Calculated properties

Within DFT (LDA), a neutral Se antisite on the Te site in Hg4Se3Te (space group No. 31) (32 atoms/cell) is found to have a computed gap between the highest occupied and lowest unoccupied levels of 0.000 eV.